Compound & Symmetry & Case & Method & Remark & Result \\
\hline
half-Heusler TiPtGe & F-43m & - & DFT (LDA) & doubtful: it includes the strain energy of another functional's geometry & formation enthalpy -0.90 eV per atom \\
zinc indium aluminum oxide Zn$_{2}$InAl$_{3}$O$_{8}$ & Cm, monoclinic & $\mathrm{Li_{Zn}}$ center (site 2 of 2), substitution level 1/4 & DFT (PBE) & - & lattice parameter along the a axis 17.18 Å; unit-cell parameter b 3.166 Å; c-axis length 5.524 Å; mean dopant-site bond length (CN = 4) 1.974 Å; ΔV$_{atom}$/V$_{atom}$ -1.065 % \\
gallium aluminum phosphide Ga$_{3}$AlP$_{4}$ & P-4m2, tetragonal & $\mathrm{P_{Ga}}^{0}$ center (site 2 of 2), supercell of 32 atoms & DFT (r2SCAN) & doubtful & net μ$_{spin}$ per cell 0.222 μB; largest on-site spin moment 0.029 μB \\
As2 Bi1 P1 Pd4 Sr2 & P4mm, tetragonal & - & MS2 & - & computed VBM–CBM gap 0.00 eV \\